DD-PBE0 on HSE06 geometries gives the Mg-Ta pair (Mg_{Hf}–Ta_{Hf}) in monoclinic HfO2 (charge 0, spin 1/2, about C1 symmetry) (remark: this charge is never the stable one) a net spin on all the Hf atoms of -0.03 electrons, a net spin on all the Mg atoms of 0.00 electrons, a net spin on all the O atoms of 1.03 electrons and a net spin on all the Ta atoms of 0.00 electrons.